Q: What does r2SCAN+rVV10 give for the reaction O-H* + Ru(EtCp)(NC4H4) → O-Ru(EtCp)* + pyrrole (Ru(EtCp)(NC4H4) = (ethylcyclopentadienyl)(pyrrolyl)ruthenium) on β-Si3N4(0001) with mixed OH/NH termination (6.0 and 6.0 groups per nm², respectively) (1.50 nm² periodic slab model) (remark: this method missed its lab check on barriers; the slab has a lower form)?
A: The activation energy from the adsorbed state is 1.16 eV and the transition-state energy referenced to the reactants at infinite separation is 0.10 eV.

Q: What does B3LYP-D4/C-PCM give for the first intermediate in the aqueous cleavage of the Si-O bond of Si(OH)F2-OH by HF with H3O⁺ (3 further explicit waters, etchant at 1 mol/L, its parts already together, associative path; at this point: adduct)?
A: The interatomic distance r(Si-O) for the bond to the departing group is 1.688 Å.

Q: What does rev-vdW-DF2 give for solid Al2(C12H22N2Si2)(Me)4 (C12H22N2Si2 has SMILES C[Si](C)(C)[N-]c1ccccc1[N-][Si](C)(C)C) (molecular crystal, space group P2/c, 2 formula units per primitive cell)?
A: The average Al–C bond length is 1.975 Å, the average Al–N bond length is 2.015 Å, the shortest intermolecular d(H···H) is 2.26 Å, the minimum intermolecular C–H distance is 2.90 Å and the minimum intermolecular Si–H distance is 3.49 Å.

Q: What does transition-state theory on RPBE//r2SCAN+rVV10 give for the reaction H(g) + H* → H2(g) (abstraction by a radical) at a surface C atom on H-covered diamond(001)-2×1 (1.01 nm² simulation cell) (remark: r2SCAN+rVV10 missed its lab check on barriers)?
A: The log10 of the number of barrier crossings per second per free site from the gas at 1 Torr, 700 °C is 4.8, the log10 of the number of barrier crossings per second per free site from the gas at 1 Torr, 900 °C is 4.9 and the log10 of the number of barrier crossings per second per free site from the gas at 1 Torr, 1100 °C is 5.0.

Q: What does RPBE on r2SCAN+rVV10 geometries give for single Mo atom on freestanding pristine monolayer 1H-MoSe2 (remark: the same calculation in r2SCAN+rVV10 missed its lab check)?
A: The energy at the penetration transition state, referenced to the free atom is 0.10 eV.

Q: What does DFT-PBEsol give for polar orthorhombic (Pca21) Hf0.5Zr0.5O2 with La on 6.25% of the cation sites and compensating vacancies on 1.56% of the O sites ((111) film at 0% biaxial strain, one quasi-random Hf15Zr15La2O63 cell, uniform polarization reversal with the polar and spacer layers swapping roles) (remark: not checked against measurements)?
A: The total energy change on polarization reversal with the dopant configuration frozen is 26.8 meV per formula unit and the half of the polarisation reversal 2P_s along the c-axis is 46.7 μC/cm².

Q: What does PBE0-D3(BJ)//ωB97X-D3(BJ) give for the gas-phase reaction CoCp(CO) + Si(OH)(NH2)3 → CoH(OSi(NH2)3)Cp(CO) (second reactant: a molecular model of a silanol on nitride; surface modeled: silicon nitride) (remark: not checked against measurements)?
A: The H(products) − H(reactants) at 298 K is 51.1 kJ mol⁻¹.

Q: What does one-shot HSE06 on r2SCAN+rVV10 orbitals and geometries give for a free-standing (001) slab of monoclinic (P21/c) Hf0.5Zr0.5O2 with 6 cation layers (clean (1×2) slab, Hf planes alternating with Zr planes) (remark: not checked against measurements; the k-mesh can miss a band edge)?
A: The Eea relative to the bulk conduction-band edge (mean of both sides) is 3.21 eV.

Task: estimate the ωB97M-V//r2SCAN+rVV10 result for the reaction OctPO3H2 → C8H18O3P* + H* (by O-H scission, opening one of the surface's Si-O bonds; OctPO3H2 = octylphosphonic acid) on amorphous SiO2 with 4.1 OH per nm² (2.90 nm² cell) (remark: not checked against measurements; one patch of a glass that a learned potential made; the slab has a lower form).
Answer: energy change of reaction from isolated reactants to adsorbed products -2.02 eV

Q: What does PBEsol on HSE06 geometries give for Ge incorporated on the Ti sublattice in anatase TiO2 [I4_1/amd] (charge +1, spin 1/2, about Cs symmetry, nucleus: Ge with 6 O at 1.83 to 1.97 Å, part of the defect, 1.97 Å from the atom with the most spin) (remark: the isotropic part lacks core polarization)?
A: The ⁷³Ge isotropic HF parameter a is 7.96 MHz and the b(⁷³Ge) (hyperfine tensor with A∥ = a + 2b) is 0.20 MHz.

Q: What does ωB97X-D3(BJ) give for gaseous VO(OH)⁺ (doublet, cation of: hydroxooxovanadium)?
A: The zero point energy (ZPE) is 0.447 eV.

Task: estimate the DFT-r2SCAN result for Mo incorporated on the Ta sublattice in anosovite-type Ta3N5 (8f site, 6-fold N coordination, ⟨d⟩ = 2.09 Å).
Answer: distance between Mo and its nearest neighbor N in the 0 charge state 1.81 Å, displacement of Mo from the lattice site in charge state 0 0.10 Å, distance between Mo and its nearest neighbor N in the -1 charge state 1.98 Å and displacement of Mo from the lattice site in charge state -1 0.09 Å

Task: estimate the DFT-r2SCAN result for the (0001) I1 intrinsic stacking fault in CdS (cadmium sulfide) [P6_3mc] (normal strain of +3% across the plane (positive = tensile), σ⊥ held at the resulting value and its work included, one per 52 Å in a periodic cell) (remark: not checked against measurements).
Answer: calculated band gap of the unfaulted crystal 1.503 eV

Q: What does r2SCAN+rVV10 on r2SCAN geometries give for (10-10) cleavage of GaN (gallium nitride) [P6_3mc] (wurtzite phase, interplanar distance 1.84 Å at the cut, each surface terminated by Ga and N) (remark: not checked against measurements)?
A: The relaxed work of separation W_sep in the 1×1 surface cell (both surfaces combined) is 4.13 J m⁻², the unrelaxed work of separation (both surfaces combined) is 5.20 J m⁻² and the ideal cleavage strength (rigid separation, estimated at the opening where the r2SCAN stress peaks) is 38.9 GPa.

Q: What does transition-state theory on r2SCAN+rVV10 give for the reaction Si-H* + B2H6 → Si-B2H5* + H2 on H-passivated Si(100)-2×1 with each dimer atom bonded to one H (surface cell area 1.18 nm², p = 10 Pa) (remark: this method missed its lab check on sticking probabilities; a lower path may exist; other bonds change too)?
A: The log10(r_net / s⁻¹) per site at 150 °C, competing reactions neglected is -12.2, the log10(r_net / s⁻¹) per site at 250 °C, competing reactions neglected is -9.4, the log10(r_net / s⁻¹) per site at 350 °C, competing reactions neglected is -7.5 and the log10(r_net / s⁻¹) per site at 450 °C, competing reactions neglected is -6.1.

Task: estimate the PBE0-D3(BJ)//ωB97X-D3(BJ) result for the gas-phase dissociation Ru(C2Me2)(CO)3 → Ru(CO)3 + MeC≡CMe (C2Me2: 2-butyne) (remark: not checked against measurements).
Answer: D_0 2.00 eV

Task: estimate the r2SCAN+rVV10 result for pseudomorphic Ru/Ni(110) (3 ML film).
Answer: work function 4.80 eV, d_min(first layer–Ni_sub) 2.54 Å, net Bader charge per atom of the first layer -0.01 e, surface-layer spin moment per atom, magnitude, from Hirshfeld analysis 0.07 μB and top-layer d-band centroid relative to the Fermi energy -1.69 eV

Q: What does r2SCAN+rVV10 give for w-Al0.75Sc0.25N:(Mg,O) with Mg substituting 2.08% of cations and O substituting 2.08% of anions (zero pressure, one Al35Sc12MgN47O SQS) (remark: the same calculation in HSE06 missed its lab check)?
A: The calculated band gap (counting any defect levels) is 3.76 eV.

Q: What does DFT-r2SCAN give for polar o-HfO2 with 6.25% of the cations replaced by Sn (single-domain (111) epitaxial film at -2% in-plane biaxial strain, single Hf30Sn2O64 SQS, 1 ∥ long axis, 3 ∥ polarization defined relative to the fluorite phase) (remark: not checked against measurements)?
A: The elastic modulus C11 is 429 GPa, the elastic modulus C22 is 430 GPa, the elastic modulus C33 is 414 GPa, the elastic modulus C23 is 143 GPa, the elastic modulus C13 is 129 GPa and the elastic modulus C12 is 174 GPa.

Q: What does r2SCAN + Boltzmann transport give for LiPd2Sn intermetallic [Fm-3m] (remark: this method missed its lab check; the phonons aren't converged; the lattice has imaginary phonons at 295 K in one or more functionals)?
A: The phonon-limited electrical resistivity at 295 K is 9.05 μΩ cm, the phonon-limited electrical resistivity at 373 K is 11.6 μΩ cm and the phonon-limited electrical resistivity at 673 K is 21.0 μΩ cm.

Task: estimate the r2SCAN+rVV10 result for the reaction HCl(g) → HCl(surface, split or whole) on initially bare (100)-oriented MgO after a surface uptake of 0.7 × 10¹⁴ HCl/cm² (in-plane supercell area: 1.41 nm2) (remark: not checked against measurements).
Answer: integral reaction energy at this coverage, averaged from zero coverage -1.36 eV

Q: What does LAK ΔSCF on r2SCAN geometries give for an O atom (neighbours Ga at 1.81 Å (which has 4 O), In at 2.05 Å (5 O), In at 2.13 Å (6 O)) in InGaZnO4 quenched into the amorphous state at 3 K ps⁻¹ (defect-free, melt-quenched sample 7) (remark: not checked against measurements; a learned potential made the glass)?
A: The O 1s XPS binding energy shift vs. the mean over O atoms in the defect-free film is 0.02 eV.

Task: estimate the HSE06 on r2SCAN geometries result for an O atom (bonded to 3 Ga and 1 Zn; 2.39 Å from the defect) at an O vacancy (charge 0; the missing O was bonded to 3 Ga; nearest metals Ga at 1.5 Å, Ga at 1.7 Å, Ga at 2.3 Å, Ga at 3.1 Å and Zn at 3.1 Å) in In-Ga-Zn oxide (amorphous, 1:4:1 metal atomic ratio) (remark: such values missed their lab check; a learned potential made the glass; the sign means little, as η is near 1).
Answer: oxygen-17 quadrupolar coupling C_Q 3.35 MHz

Task: estimate the DFT-PBEsol result for a single Hf atom adsorbed on monolayer MoS2 (remark: the same calculation in r2SCAN+rVV10 missed its lab check on metal adatoms; the adatom is metastable, as it's lower once it enters or rearranges the surface).
Answer: adatom binding energy relative to the free atom (negative = bound) -3.357 eV